amorphous Si3N4 with 4.3 NH2 and 4.3 NH per nm², reaction NH2* + PhSH → SPh* + NH3 (PhSH = benzenethiol), 1.16 nm² cell, gas at 10 Pa | transition-state theory on optB88-vdW//r2SCAN+rVV10 (remark: r2SCAN+rVV10 missed its lab check on sticking probabilities; a lower path may exist; its edge-sharing tetrahedra may be unusually reactive; one patch of a glass that a learned potential made; the slab has a lower form) | Arrhenius activation energy of the reaction from the adsorbed state (250 °C): 1.03 eV | log10 of the rate constant of the reaction from the adsorbed state in s⁻¹ (250 °C): 2.1 | log10 of the reverse rate constant in s⁻¹ (250 °C): 6.1 | log10 of the reaction probability per collision (250 °C): -7.4
bare TiN(100), reaction [C4H9O3P]H* + RuCp2 → [C4H9O3P]Ru(C5H5)* + CpH (RuCp2 = bis(cyclopentadienyl)ruthenium) at a full inhibitor layer of butylphosphonic acid (bound by BuPO3H2 → PC4H10O3* + ½ H2; 5.6 per nm²), 1.78 nm² cell, gas at 10 Pa | transition-state theory on optB88-vdW//r2SCAN+rVV10 (remark: not checked against measurements; from a constrained structure, not a true saddle; its electronic state is in doubt; with estimated vibrations) | Arrhenius activation energy of the reaction from the adsorbed state (250 °C): 8.95 eV | log10 of the rate constant of the reaction from the adsorbed state in s⁻¹ (250 °C): -73.5
methylated a-SiO₂ (SiOCH model) with 2.8 Si-CH₃ and 1.4 OH per nm², reaction C8H18O3P* + H2 → OctPO3H2 + H* at a full inhibitor layer of octylphosphonic acid (bound by OctPO3H2 + OH* → PC8H18O3* + H2O; 0.7 per nm²), 1.45 nm² supercell, gas pressure 10 Pa | transition-state theory on ωB97M-V//r2SCAN+rVV10 (remark: r2SCAN+rVV10 missed its lab check on layers' densities and losses; crowded by its periodic images; one patch of a glass that a learned potential made; the slab may have a lower form) | Arrhenius activation energy of the reaction from the adsorbed state (250 °C): 1.70 eV | log10 of the rate constant of the reaction from the adsorbed state in s⁻¹ (250 °C): -5.7 | log10 of the reverse rate constant in s⁻¹ (250 °C): 7.3 | log10 of the reaction probability per collision (250 °C): -18.0
clean (0001) facet of Ru, reaction [C4H9S]* + AlMe2(OiPr) → Me* + [C4H9S]AlMe(OiPr) (AlMe2(OiPr) = isopropoxodimethylaluminium) at a full inhibitor layer of butanethiol (bound by BuSH → C4H9S* + ½ H2; 5.7 per nm²), 1.57 nm² supercell, gas pressure 10 Pa | transition-state theory on rev-vdW-DF2//r2SCAN+rVV10 (remark: not checked against measurements; from a constrained structure, not a true saddle; with estimated vibrations) | Arrhenius activation energy of the reaction from the adsorbed state (250 °C): 2.38 eV | log10 of the rate constant of the reaction from the adsorbed state in s⁻¹ (250 °C): -11.9 | log10 of the reaction probability per collision (250 °C): -26.9
amorphous Al₂O₃ film surface with an areal OH density of 7.2/nm², reaction O-H* + MoOCl4 → O-MoOCl3* + HCl at a full inhibitor layer of acetic acid (bound by AcOH + OH* → C2H3O2* + H2O; 5.4 per nm²), 1.11 nm² supercell, gas pressure 10 Pa | transition-state theory on rev-vdW-DF2//r2SCAN+rVV10 (remark: not checked against measurements; one patch of a glass that a learned potential made; the reference layer relaxed to a lower form; the slab has a lower form; with estimated vibrations) | Arrhenius activation energy of the reaction from the adsorbed state (400 °C): 2.89 eV | log10 of the rate constant of the reaction from the adsorbed state in s⁻¹ (400 °C): -8.4 | log10 of the reverse rate constant in s⁻¹ (400 °C): 2.2 | Arrhenius activation energy of desorption of the gaseous product (400 °C): 0.21 eV | log10 of the rate constant of desorption of the gaseous product in s⁻¹ (400 °C): 12.7 | log10 of the reaction probability per collision (400 °C): -21.1
bare Mo(110), reaction [C5H4N]* + Mo(CO)6 → [C5H4N]Mo(CO)5* + CO at a full inhibitor layer of pyridine (bound by pyridine → C5H4N* + ½ H2; 4.6 per nm²), 1.54 nm² cell, gas at 10 Pa | transition-state theory on optB88-vdW//r2SCAN+rVV10 (remark: not checked against measurements; a higher saddle may lie on the way; from a constrained structure, not a true saddle; with estimated vibrations) | Arrhenius activation energy of the reaction from the adsorbed state (250 °C): 3.56 eV | log10 of the rate constant of the reaction from the adsorbed state in s⁻¹ (250 °C): -25.3 | log10 of the reverse rate constant in s⁻¹ (250 °C): -3.6 | log10 of the reaction probability per collision (250 °C): -37.4
bare Cu(111), reaction HfCp(NMe2)3 → C11H22HfN3* + H* (by C-H scission; HfCp(NMe2)3 = (cyclopentadienyl)tris(dimethylamido)hafnium) at a full inhibitor layer of hexanethiol (bound by HexSH → C6H13S* + ½ H2; 6.1 per nm²), less one molecule per cell,, 1.48 nm² cell, gas at 10 Pa | transition-state theory on r2SCAN+rVV10 (remark: not checked against measurements; a lower path may exist; a surface atom is drawn up, over an unknown barrier; from a constrained structure, not a true saddle; with estimated vibrations) | Arrhenius activation energy of the reaction from the adsorbed state (250 °C): 4.23 eV | log10 of the prefactor of the reaction from the adsorbed state in s⁻¹ (250 °C): 12.7 | log10 of the rate constant of the reaction from the adsorbed state in s⁻¹ (250 °C): -28.0 | log10 of the reaction probability per collision (250 °C): -42.4
clean (110) facet of W, reaction HCOOH → CHO2* + H* (by C-H scission), 1.13 nm² supercell, gas pressure 10 Pa | transition-state theory on r2SCAN+rVV10 (remark: this method missed its lab check on sticking probabilities) | Arrhenius activation energy of the reaction from the adsorbed state (250 °C): 0.36 eV | log10 of the prefactor of the reaction from the adsorbed state in s⁻¹ (250 °C): 13.8 | log10 of the rate constant of the reaction from the adsorbed state in s⁻¹ (250 °C): 10.3 | log10 of the reverse rate constant in s⁻¹ (250 °C): 3.8 | log10 of the reaction probability per collision (250 °C): 0.0
bare amorphous HfO2, reaction MoO2Cl2 → MoO2Cl* + Cl* at a full inhibitor layer of butanethiol (bound by BuSH → C4H9S* + H*; 0.8 per nm²), 1.19 nm² cell, gas at 10 Pa | transition-state theory on optB88-vdW//r2SCAN+rVV10 (remark: not checked against measurements; an unconfirmed saddle; one patch of a glass that a learned potential made; with estimated vibrations) | Arrhenius activation energy of the reaction from the adsorbed state (400 °C): 1.07 eV | log10 of the rate constant of the reaction from the adsorbed state in s⁻¹ (400 °C): 5.2 | log10 of the reverse rate constant in s⁻¹ (400 °C): 4.0 | log10 of the forward rate per site in s⁻¹, ignoring the reverse reaction (400 °C): 4.1
Cl-terminated Si(100)-(2×1), one Cl per surface dimer atom, reaction MoO2Cl2 → MoO2Cl2(Cl)* (in which the surface's Si-Cl bond parts, with what it took from the surface in brackets), 1.18 nm² supercell, gas pressure 10 Pa | transition-state theory on optB88-vdW//r2SCAN+rVV10 (remark: r2SCAN+rVV10 missed its lab check on sticking probabilities) | Arrhenius activation energy of the reaction from the adsorbed state (250 °C): 0.45 eV | log10 of the rate constant of the reaction from the adsorbed state in s⁻¹ (250 °C): 6.6 | log10 of the reverse rate constant in s⁻¹ (250 °C): 6.8 | log10 of the forward rate per site in s⁻¹, ignoring the reverse reaction (250 °C): -2.8
clean C54-TiSi₂(001) surface, reaction Mo(MeCp)(CO)2(NO) → O* + C8H7MoNO2* (Mo(MeCp)(CO)2(NO) = dicarbonyl(methylcyclopentadienyl)(nitrosyl)molybdenum), 1.57 nm² supercell, gas pressure 10 Pa | transition-state theory on optB88-vdW//r2SCAN+rVV10 (remark: r2SCAN+rVV10 missed its lab check on sticking probabilities; other bonds change too; the adsorbed molecule has a nearly broken bond; the slab has a lower form) | Arrhenius activation energy of the reaction from the adsorbed state (250 °C): 0.07 eV | log10 of the rate constant of the reaction from the adsorbed state in s⁻¹ (250 °C): 12.2
a-Si₂N₂O with NH₂, OH and NH surface densities of 1.7, 3.4 and 3.4 nm⁻², reaction O-H* + SiHCl3 → O-SiHCl2* + HCl, 1.18 nm² supercell, gas pressure 10 Pa | transition-state theory on optB88-vdW//r2SCAN+rVV10 (remark: r2SCAN+rVV10 missed its lab check on sticking probabilities; includes a surface proton's move; its edge-sharing tetrahedra may be unusually reactive; one patch of a glass that a learned potential made; the slab has a lower form) | Arrhenius activation energy of the reaction from the adsorbed state (250 °C): 0.21 eV | log10 of the rate constant of the reaction from the adsorbed state in s⁻¹ (250 °C): 10.4
amorphous InGaZnO₄ film surface with an areal OH density of 6.9/nm², reaction O-H* + Ru(EtCp)2 → O-Ru(EtCp)* + EtCpH (Ru(EtCp)2 = bis(ethylcyclopentadienyl)ruthenium), 1.16 nm² supercell, gas pressure 10 Pa | transition-state theory on r2SCAN+rVV10 (remark: this method missed its lab check on sticking probabilities; crowded by its periodic images; one patch of a glass that a learned potential made; the slab has a lower form) | Arrhenius activation energy of the reaction from the adsorbed state (250 °C): 1.87 eV | log10 of the prefactor of the reaction from the adsorbed state in s⁻¹ (250 °C): 12.3 | log10 of the rate constant of the reaction from the adsorbed state in s⁻¹ (250 °C): -5.7
Cu native-oxide surrogate, Cu₂O(100) with 5.6 bridging OH per square nanometer, reaction [C2H5O]* + Ru(tmm)(CO)3 → [C2H5O]Ru(tmm)(CO)2* + CO (Ru(tmm)(CO)3 = tricarbonyl(trimethylenemethane)ruthenium) at a full inhibitor layer of ethanol (bound by EtOH + OH* → C2H5O* + H2O; 5.6 per nm²), 1.43 nm² supercell, gas pressure 10 Pa | transition-state theory on r2SCAN+rVV10 (remark: not checked against measurements; from a constrained structure, not a true saddle; with estimated vibrations) | Arrhenius activation energy of the reaction from the adsorbed state (250 °C): 3.79 eV | log10 of the prefactor of the reaction from the adsorbed state in s⁻¹ (250 °C): 12.9 | log10 of the rate constant of the reaction from the adsorbed state in s⁻¹ (250 °C): -23.6 | log10 of the reaction probability per collision (250 °C): -38.4
hydroxylated monoclinic ZrO₂(-111) facet bearing 4.5 bridging OH groups per square nanometer, reaction C5H7O2* + H2 → Hacac + H* at a full inhibitor layer of acetylacetone (enol) (bound by Hacac + OH* → C5H7O2* + H2O; 3.0 per nm²), 1.33 nm² supercell, gas pressure 10 Pa | transition-state theory on HSE06-D3(BJ)//r2SCAN+rVV10 (remark: r2SCAN+rVV10 missed its lab check on layers' densities and losses) | Arrhenius activation energy of the reaction from the adsorbed state (250 °C): 2.22 eV | log10 of the rate constant of the reaction from the adsorbed state in s⁻¹ (250 °C): -9.6 | log10 of the reverse rate constant in s⁻¹ (250 °C): 11.7 | log10 of the reaction probability per collision (250 °C): -23.9